Calculated properties

compound, symmetry, functional, result
CaVRu₂, No. 123, r²SCAN, shortest V–Ru bond length 2.56 Å; shortest Ca–Ru bond length 3.01 Å
Mg₁₄GaSn, No. 123, r²SCAN, worst-axis resistivity scaling figure of merit ρ0 × λ 12.3 ×10⁻¹⁶ Ω m²